Simulation summary

| crystal | method | remark | rate constant k_hop(25 °C) per path, second easiest direction [s⁻¹] | rate constant k_hop(100 °C) per path, second easiest direction [s⁻¹] | rate constant k_hop(250 °C) per path, second easiest direction [s⁻¹] | rate constant k_hop(400 °C) per path, second easiest direction [s⁻¹] |
|---|---|---|---|---|---|---|
| Ti monomer on Ru(101̄0) | transition-state theory on RPBE with PBEsol's prefactor | the same calculation in r2SCAN+rVV10 missed its lab check on barriers; the program warned about an electronic state; the slab's magnetism may be an artefact | 0.0049 | 4.2 | 9200 | 660000 |